First-principles data

## uncovered (111) face of iridium, surface Ir atom (bonded to 9 Ir, and to Hf of the adsorbate; level with the adsorbate-free surface's top heavy atom; one of 2 alike) beside the adsorbed product of the step HfCl4 → HfCl3* + Cl*, at a coverage of 0.98/nm²
r2SCAN+rVV10 results
remark: the product may have lower forms
shortest Ir-Ir bond distance: 2.65 Å
longest Ir–Ir bond length: 2.78 Å
surface–adsorbate Ir–Hf bond length: 2.92 Å